Calculated properties

At the PBEsol level, WNi12Sn2Te2 (tungsten nickel tin telluride) (space group I4mm) shows a formation energy per atom of -0.18 eV/atom.
According to r2SCAN, CeMoO4Cl (space group C2/m) has a volumetric mass density of 4.17 g/cc, an energy relative to competing phases of 13 meV/atom and a cohesive energy of 5.90 eV/atom.
According to PBEsol, the (01-12) surface plane of Zr-Cd compound Zr2Cd3 (space group R-3m) has a work function φ of 4.12 eV.
According to r²SCAN+rVV10, Ca19Pb3HgSn6As8Se16 (space group R-3m) has a volumetric mass density of 4.85 g/cc and a cohesive energy of 4.22 eV/atom.
At the r²SCAN+D4 level, the (0001) surface plane of Hf2N3H2 (space group R-3m) shows a γ_surf of 0.21 J/m².
At the r2SCAN level, Hf3Zr3Os4Cd3 (space group I4mm) shows a volumetric mass density of 12.90 g/cc, an energy relative to competing phases of 53 meV/atom, a cohesive energy of 5.98 eV/atom and a N(EF) of 0.51 per eV per atom.
At the r²SCAN+U+rVV10 level, Cu5TaO6 (copper tantalum oxide) (space group C2/m) shows an incompressibility of 137 GPa.
According to HSEsol, ordered MgTe0.875S0.125 (space group P-43m) has an atomic volume of 31.6 Å³ per atom.
According to r2SCAN, Na2Mg2NiGa4Al18Ti2O41 (space group R3m) has an atomic volume of 10.0 Å³ per atom.
According to r²SCAN+rVV10, GeB39P40 (space group P-4) has a formation energy per atom of -0.46 eV/atom.
According to r²SCAN, against HSE06's band edges, the point defect As(Te) in ZnBe3Te4 (zinc beryllium telluride) (space group P63mc) has an acceptor transition level relative to the valence band maximum of 0.12 eV and a deepest defect transition level, from the nearer of the VBM and CBM of 0.12 eV.
At the r2SCAN level, ReBeCN (space group P63mc) shows an atomic volume of 9.0 Å³ per atom.
At the r2SCAN level, the (110) surface plane of Fe2TiSi (iron titanium silicide) (space group Fm-3m) (no spin) shows a work function φ of 4.42 eV.
At the r2SCAN level, Sr2AgReO6 (strontium silver rhenium oxide) (space group P21/c) shows a formation energy per atom of -2.21 eV/atom.
According to r2SCAN, the (11-1) surface plane of ordered Hf0.5Ti0.5O2 (space group C2) has a γ_surf of 0.97 J/m².
According to the study of doping limits (r²SCAN, against HSE06's band edges), ordered Cd0.5Zn0.5GeO3 (space group R-3) has an E_pin(p-type) − E_VBM of 1.83 eV and a CBM energy minus n-type Fermi-level pinning energy of -0.13 eV.